crystal, case, functional, remark, base-10 logarithm of the barrier-crossing rate constant in s⁻¹ at 400 °C, base-10 logarithm of the barrier-crossing rate constant in s⁻¹ at 600 °C, base-10 logarithm of the barrier-crossing rate constant in s⁻¹ at 800 °C, base-10 logarithm of the barrier-crossing rate constant in s⁻¹ at 1000 °C
hydrogen-terminated Si(001)-2×1 surface, "reaction H* + H* → H2(g) (recombinative desorption) at facing atoms of two dimer rows (Si-H and Si-H), 2.36 nm² surface cell", transition-state theory on RPBE//r2SCAN+rVV10, r2SCAN+rVV10 missed its lab check on barriers, -3.8, 0.2, 2.7, 4.4